When ScRh3Ge2 (P6mm) is calculated with r2SCAN meta-GGA, the rigidity modulus is 86 GPa and the E-modulus is 218 GPa.

When CoHf10Sb5 (I422) is calculated with r2SCAN meta-GGA, the rigidity modulus is 64 GPa and the E-modulus is 166 GPa.